MoO(NH3)Cl2* → MoO(HCl)(NH2)Cl* on the Mo/N-terminated β-Mo2N(001) surface by optB88-vdW//rev-vdW-DF2 (remark: this method puts whole depositions too far uphill) => reaction energy (each species adsorbed separately) 1.45 eV
3C-CSi in #216, calcium-for-silicon substitution, charge state +1, 3 unpaired electrons, free-carrier scattering neglected by HSE06 (partly with r2SCAN force constants) + T-matrix and Boltzmann transport (remark: the same calculation in r2SCAN missed its lab check on dopants that give free carriers; the defect's scattering is probably a little low; leaves out scattering by the defect's spin or reorientation; may not be converged in the phonon mesh; from a small supercell, whose images affect the defect strongly) => threshold defect concentration (lowering the lattice thermal conductivity at 300 K by 10%) 1.9e+18 cm⁻³, threshold defect concentration (lowering the lattice thermal conductivity at 300 K by 50%) 3.2e+19 cm⁻³
amorphous SiO2 with 4.1 F per nm², etch step (*O)2SiF2 + FNO(g) → (*O)SiF3 + *ONO (FNO breaking the Si-O back bond), at the Si that starts bonded to F at 1.56, F at 1.58, O at 1.60 and O at 1.61 Å, whose 1.61 Å bond breaks, 1.45 nm² cell by HSE06-D3(BJ)//r2SCAN+rVV10 (remark: r2SCAN+rVV10 missed its lab check on barriers; a lower path may exist; one patch of a glass that a learned potential made; one site of one small amorphous model; the surface is metastable, as it has a lower form) => activation barrier (from the adsorbed state) 0.46 eV, transition-state energy (relative to the separated reactants) 0.21 eV, reverse barrier 0.25 eV, overall barrier (largest rise from any state to a later one) 0.46 eV
nonpolar o-phase (Pbcn) Hf0.5Zr0.5O2 (001) film with 4 layers of metal ions and vacuum on both sides, pristine surface, alternating planes of hafnium and zirconium, indexed using lattice parameters 5.0, 5.7 and 5.2 Å by r2SCAN+rVV10 (remark: not checked against measurements) => mean bond length of O bound to 2 cations (at the surface) 1.97 Å, mean Bader charge of O bound to 2 cations (at the surface) -1.26 e, mean bond length of O bound to 3 cations (at the surface) 2.15 Å, mean Bader charge of O bound to 3 cations (at the surface) -1.37 e
Si in #227, Sn replacing Si at a full screw dislocation, Burgers vector 1/2⟨110⟩, line along ⟨110⟩, core structure: glide set, reconstructed with a double period, one defect per 15.4 Å of line by r²SCAN (remark: this method missed its lab check) => binding energy to the dislocation (positive if they attract, Fermi level 0.21 eV above the valence band) 0.31 eV, binding energy to the dislocation (positive if they attract, Fermi level 0.57 eV above the valence band) 0.31 eV
gaseous MoCpH2⁻, quintet, anion of: (cyclopentadienyl)dihydridomolybdenum by ωB97M-V//ωB97X-D3(BJ) (remark: the singlet is spin-contaminated, so the true gap may differ much) => electronic energy of the singlet relative to the quintet 0.34 eV
Ge, chromium on a lattice site, net charge: -1, number of unpaired electrons: 3 by r²SCAN => distance from Cr to Ge (the nearest Ge) 2.44 Å, stretching force constant between Cr and Ge (the nearest Ge) 7.7 eV/Å², distance from Cr to Ge (the 2nd to 4th nearest Ge) 2.44 Å, stretching force constant between Cr and Ge (the 2nd to 4th nearest Ge) 7.0 eV/Å²
reaction of aqueous HF with Ga(OH)2(H2O)-OZn(OH)(H2O)2 (a model cluster for oxides of In, Ga, Zn or Sn, including IGZO and ITO) that breaks the Ga-O bond, 3 additional explicit water molecules, 1 M etchant, pathway in which the metal first binds the incoming group by ωB97M-V/C-PCM//B3LYP-D4 (remark: this method missed its lab check; the change with temperature is unreliable; the metal has fewer neighbors than in many solids, so may react far more easily than its film; the metal may hold too few waters; ωB97M-V's barriers on metals are below measured ones; forms with a further bridge, which can be much lower, were left out) => log10 of the Eyring rate per bond in s⁻¹ (80 °C, 1 mol/L of etchant) 9.1
gaseous Ru(MeCp)(dmpd)⁺, doublet, cation of: (2,4-dimethylpentadienyl)(methylcyclopentadienyl)ruthenium by ωB97X-D3(BJ) => Hirshfeld charge on the Ru atom 0.47 e, Hirshfeld charge on the methylcyclopentadienyl ligand 0.25 e, Hirshfeld charge on the 2,4-dimethylpentadienyl ligand 0.28 e, Hirshfeld spin population on the Ru atom 0.74, Hirshfeld spin population on the methylcyclopentadienyl ligand 0.09, Hirshfeld spin population on the 2,4-dimethylpentadienyl ligand 0.18
Cu(cyclo[CH2CH2CHCHCH2CHCHCH]) adsorbed on Cu(111) by r2SCAN+rVV10//rev-vdW-DF2 (remark: the same calculation in rev-vdW-DF2 missed its lab check) => formation energy (against Cu(s), CH4(g) and H2(g)) 9.37 eV
monoclinic HfO2 in P21/c, vanadium (V, which isn't a vacancy) on Hf's site, net spin 0 μB at charge +1 and 1 μB at charge 0 by r²SCAN (remark: such values missed their lab check) => relaxation energy (charge +1, from the geometry of charge 0) 0.84 eV, Huang Rhys factor (charge +1, from the geometry of charge 0) 20, effective phonon energy (charge +1, along the +1/0 configuration coordinate) 34 meV, relaxation energy (charge 0, from the geometry of charge +1) 0.96 eV, Huang Rhys factor (charge 0, from the geometry of charge +1) 23, effective phonon energy (charge 0, along the +1/0 configuration coordinate) 35 meV
clean Co(0001), butanal adsorbed, 0.84 nm² supercell by transition-state theory on r2SCAN+rVV10 => Arrhenius activation energy of molecular desorption (250 °C) 1.26 eV, log10 of the prefactor of molecular desorption in s⁻¹ (250 °C) 18.0, log10 of the rate constant of molecular desorption in s⁻¹ (150 °C) 3.0, log10 of the rate constant of molecular desorption in s⁻¹ (250 °C) 5.9, log10 of the rate constant of molecular desorption in s⁻¹ (350 °C) 7.8, log10 of the rate constant of molecular desorption in s⁻¹ (450 °C) 9.2
non-crystalline In-Zn oxide of metal composition In:Zn = 1:5, Zn atom (bonded to 4 O; 3.80 Å from the defect) at an O vacancy holding one H (charge +1; as H on metal; the missing O was bonded to 4 Zn; nearest metals Zn at 2.0 Å, Zn at 2.1 Å, Zn at 2.2 Å, Zn at 2.6 Å and Zn at 3.6 Å) by r²SCAN (remark: such values missed their lab check; a learned potential made the glass; includes a lasting rearrangement of the glass) => quadrupole coupling C_Q of ⁶⁷Zn 15.5 MHz, field-gradient asymmetry η 0.87
gas-phase dissociative ionization e⁻ + NbMe → Nb⁺ + CH3 + 2 e⁻ by r2SCAN-D4//ωB97X-D3(BJ) (remark: not checked against measurements; an atom's spin-orbit lowering may be too small) => thermochemical threshold energy at 0 K 9.44 eV
InGaZnO4 in P2/m, interstitial H next to interstitial O, Ga and Zn ordered in rows, charge 0, spin 1/2, about C1 symmetry, nucleus: H with 1 O at 0.97 Å, part of the defect, 2.7 Å from the atom with the most spin by PBEsol on HSE06 geometries (remark: this charge is never the stable one) => isotropic ¹H hyperfine coupling a -9.46 MHz, axial ¹H hyperfine coupling b (A∥ = a + 2b) 8.74 MHz, net spin on the atom (in its Voronoi cell) 0.007 electrons
electron-impact fragmentation of SnOCl gas into the cation SnO⁺ and the atomic anion Cl⁻ by B2GP-PLYP-D3(BJ)//ωB97X-D3(BJ) (remark: not checked against measurements) => thermochemical threshold energy at 0 K 7.90 eV
the reaction HfCl2* + H* → HfCl* + HCl* on Si-terminated HfSi(210) (axes b < c < a) by rev-vdW-DF2 (remark: this method missed its lab check; freeing the products takes more than this barrier; the saddle is mainly another motion than the bond's breaking; a reactant or product has no intact minimum) => activation barrier from the separately adsorbed reactants 2.74 eV
reaction IrCp(CO)2* → Ir(cyclo[CCHCHCHCH])(CO)2* + H* on Ir(111) by r2SCAN+rVV10//rev-vdW-DF2 (remark: this method puts whole depositions too far uphill) => reaction energy (each species adsorbed separately) -0.44 eV
tetragonal O3SrTi in #140, vacancy on the strontium sublattice, charge -1, spin 1/2, about C1 symmetry, nucleus: Sr with 12 O at 2.63 to 2.88 Å, 2.78 Å from the atom with the most spin by PBEsol on HSE06 geometries (remark: this charge is never the stable one; some of the distortion may be the host's own; the isotropic part lacks core polarization) => isotropic ⁸⁷Sr hyperfine coupling a 0.88 MHz, axial ⁸⁷Sr hyperfine coupling b (A∥ = a + 2b) -0.05 MHz
isolated neutral Ga–Ru atom pair, head-on approach along the lowest potential curve found, at the stated c.m. energy by scalar-relativistic PBE0 (remark: not checked against measurements) => distance of closest approach (at 1000 eV) 0.615 Å, distance of closest approach (at 3000 eV) 0.4432 Å
stepwise complex formation [RuF4(H2O)2]⁻ + F⁻ ⇌ [RuF5(H2O)]²⁻ + H2O in water by r2SCAN-D4/SMD//B3LYP-D4 with no outer waters (remark: the same calculation in ωB97M-V/SMD missed its lab check; the method's mean absolute error on like measurements is 8.8 log units) => log10 of the binding constant at 25 °C 7.8
clean Mo(110), C atom (bonded to 3 H and C; C-C 1.52 Å) of intact adsorbed ZnEt2, at a coverage of 0.89/nm² by RPBE ΔSCF on r2SCAN+rVV10 geometries (remark: its lab check passed, but had no case like this; at best metastable, as a reacted form is lower) => core-level C 1s binding energy (from the Fermi level, calibrated to one measured line) 284.50 eV
gaseous AlMe2(OEt), name: ethoxodimethylaluminium by PBE0-D3(BJ)//ωB97X-D3(BJ) (remark: not checked against measurements; the ion is at best metastable) => adiabatic electron affinity 0.01 eV, anion vertical detachment energy 0.79 eV
Si0.5Ge0.5(100)-(2×1) slab with one H adsorbed on each atom of the surface dimers, reaction Si-H* + SiMe3(NMe2) → Si-SiMe3* + HNMe2 (SiMe3(NMe2) = (dimethylamino)trimethylsilane), 1.22 nm² supercell by optB88-vdW//r2SCAN+rVV10 (remark: not checked against measurements; one random arrangement of the alloy) => reaction energy (from the separated reactants to the adsorbed products) -0.39 eV, reaction energy (from the separated reactants to the separated products) 0.00 eV, desorption energy of the gaseous product 0.39 eV
the gas-phase dissociative ionization e⁻ + Fe(CO) → Fe⁺ + CO + 2 e⁻ by ωB97M-V//ωB97X-D3(BJ) (remark: not checked against measurements; a ground state's spin is unsure; the neutral has a lower form) => thermochemical threshold energy at 0 K 7.97 eV
gas-phase ion-pair formation e⁻ + InCl2(StBu) → InCl(StBu)⁺ + Cl⁻ + e⁻ by PBE0-D3(BJ)//ωB97X-D3(BJ) (remark: not checked against measurements) => thermochemical threshold energy at 0 K 7.27 eV
gas-phase dissociative ionization e⁻ + InMe2(NMe3) → InMe2 + NMe3⁺ + 2 e⁻ by B2GP-PLYP-D3(BJ)//ωB97X-D3(BJ) (remark: not checked against measurements) => thermochemical threshold energy at 0 K 8.42 eV
Sb substituting for Se in free-standing monolayer 2H-WSe2 by dielectric-dependent range-separated hybrid r2SCAN (remark: such values missed their lab check) => transition level above valence band (+1/0) 0.12 eV, transition level below conduction band (+1/0) 2.45 eV, transition level relative to the vacuum level (+1/0) -5.64 eV, transition level above valence band (0/-1) 0.96 eV, transition level below conduction band (0/-1) 1.62 eV, transition level relative to the vacuum level (0/-1) -4.81 eV
polar orthorhombic (Pca21) HfO2 with Sc on 3.12% of the cation sites and Ta on 3.12% of the cation sites, stress-free, one quasi-random Hf30ScTaO64 cell, uniform polarization reversal with oxygen crossing the cation planes, through Pbcm by HSE06 on r2SCAN+rVV10 geometries (remark: not checked against measurements) => switching barrier 197.9 meV per formula unit
Al2O3 (amorphous, initially bare) after 2-for-1 substitution of Cl for O at 0.9 O sites per square nanometer, reaction O(surface) + 2 HCl(g) → 2 Cl(surface) + H2O(g), 1.11 nm² surface cell by rev-vdW-DF2//r2SCAN+rVV10 (remark: not checked against measurements; a rebuilt layer, which a real surface needn't reach; one patch of a glass that a learned potential made) => mean reaction energy (from zero up to this coverage) -2.08 eV
gas-phase dissociative electron attachment e⁻ + NEt3 → CH3CHN(CH2CH3)2⁻ + H, parent molecule: triethylamine by B2GP-PLYP-D3(BJ)//ωB97X-D3(BJ) (remark: not checked against measurements) => thermochemical threshold energy at 0 K 4.04 eV
reaction cyclo[CH(Si)CHCHCHCH]* → (Cp)* + Si* on Si-terminated tetragonal MoSi2(112) by harmonic transition-state theory on RPBE//rev-vdW-DF2 => log10 of the forward rate constant in s⁻¹ (200 °C) 11.4, log10 of the forward rate constant in s⁻¹ (300 °C) 11.9, log10 of the forward rate constant in s⁻¹ (400 °C) 12.3